{"compound": "hydroxylated (-111) face of monoclinic-phase ZrO2 bearing 4.5 bridging OH groups per square nanometer", "system": "surface O atom (bonded to 2 H and Zr; donating an H bond to I; 1.0 Å above the adsorbate-free surface's top heavy atom) beside reacted HI (split into I (on Zr) and H (on O)), at a coverage of 0.75/nm²", "method": "PBEsol ΔSCF on r2SCAN+rVV10 geometries", "remark": "its lab check passed, but had no case like this; other products may be lower", "O 1s core-level binding energy (CLBE, from the surface's pre-adsorption vacuum level, aligned to one measured peak) [eV]": 538.20, "O 1s core-level shift with respect to the substrate line [eV]": 3.37}
{"compound": "bare Pt(111)", "system": "O atom (in CO; bonded to C) of the adsorbed product of the step CCTBA → CO* + C11H10Co2O5* (CCTBA dissociates at its Co-C bond), coverage 0.94 per nm²", "method": "PBEsol ΔSCF on r2SCAN+rVV10 geometries", "remark": "its lab check passed, but had no case like this; the program warned about the relaxation's electronic state; the product may have lower forms", "O 1s binding energy (referenced to the Fermi level, calibrated to one measured line) [eV]": 530.48}
{"compound": "pristine (001) facet of m-HfO2", "system": "surface O atom (bonded to 2 Hf, and to Ta of the adsorbate; 0.3 Å below the adsorbate-free surface's top heavy atom) beside intact adsorbed TaCl5, at a coverage of 0.95/nm²", "method": "PBEsol ΔSCF on r2SCAN+rVV10 geometries", "remark": "its lab check passed, but had no case like this; the surface is metastable, as it has a lower form; at best metastable, as a reacted form is lower", "O 1s core-level binding energy (CLBE, from the surface's pre-adsorption vacuum level, aligned to one measured peak) [eV]": 536.59, "O 1s core-level shift with respect to the substrate line [eV]": 0.41}
{"compound": "Ir(111) surface with a 1/4 ML (2×2) oxygen overlayer in fcc hollow sites", "system": "surface O atom (bonded to Ir, and to Mo of the adsorbate; 0.9 Å above the adsorbate-free surface's top heavy atom) beside reacted MoCl5 (split into Cl4Mo (on Ir and O) and Cl (on Ir)), at a coverage of 0.98/nm²", "method": "RPBE ΔSCF on r2SCAN+rVV10 geometries", "remark": "its lab check passed, but had no case like this; other products may be lower", "O 1s binding energy (referenced to the Fermi level, calibrated to one measured line) [eV]": 530.29}
{"compound": "hydroxylated h-La2O3(0001) with 10.0 OH nm⁻²", "system": "surface O atom (bonded to 2 H and 2 La; donating an H bond to O; 0.2 Å below the adsorbate-free surface's top heavy atom) beside reacted Cl2 (split into 2 × Cl (on La)), at a coverage of 0.83/nm²", "method": "PBEsol ΔSCF on r2SCAN+rVV10 geometries", "remark": "its lab check passed, but had no case like this; one of several forms of this termination; the surface is metastable, as it has a lower form; other products may be lower; a little less sure, as it converged slowly", "O 1s core-level binding energy (CLBE, from the surface's pre-adsorption vacuum level, aligned to one measured peak) [eV]": 536.82}
{"compound": "bare (0001)-oriented β-Si3N4 surface", "system": "O atom (bonded to C and Ti, and to Si of the surface; one of 2 alike) of intact adsorbed Ti(OiPr)4, at a coverage of 0.67/nm²", "method": "PBEsol ΔSCF on r2SCAN+rVV10 geometries", "remark": "its lab check passed, but had no case like this; the surface is metastable, as it has a lower form", "O 1s core-level binding energy (CLBE, from the surface's pre-adsorption vacuum level, aligned to one measured peak) [eV]": 538.42}
{"compound": "bare alpha-Al2O3 (1-102)", "system": "surface O atom (bonded to 2 Al, and to Si of the adsorbate; 0.3 Å above the adsorbate-free surface's top heavy atom) beside reacted SiMe3Cl (split into C3H9Si (on O) and Cl (on Al)), at a coverage of 0.82/nm²", "method": "r2SCAN ΔSCF on r2SCAN+rVV10 geometries", "remark": "its lab check passed, but had no case like this; other products may be lower", "O 1s core-level binding energy (CLBE, from the surface's pre-adsorption vacuum level, aligned to one measured peak) [eV]": 537.13, "O 1s core-level shift with respect to the substrate line [eV]": 1.12, "initial-state contribution to the substrate-referenced oxygen 1s binding-energy shift [eV]": 1.17, "O 1s XPS shift due to final-state effects, measured from the substrate's own peak [eV]": -0.05}
{"compound": "Cu2O(111) (clean surface)", "system": "surface O atom (bonded to 3 Cu, and to Al of the adsorbate; 0.4 Å below the adsorbate-free surface's top heavy atom) beside reacted AlEt3 (split into C4H10Al (on Cu and O) and C2H5O (with O from the slab, with no bond to the surface)), at a coverage of 0.81/nm²", "method": "PBEsol ΔSCF on r2SCAN+rVV10 geometries", "remark": "its lab check passed, but had no case like this; another termination may be more stable; the surface is metastable, as it has a lower form; other products may be lower", "O 1s core-level binding energy (CLBE, from the surface's pre-adsorption vacuum level, aligned to one measured peak) [eV]": 536.34, "O 1s core-level shift with respect to the substrate line [eV]": 0.33}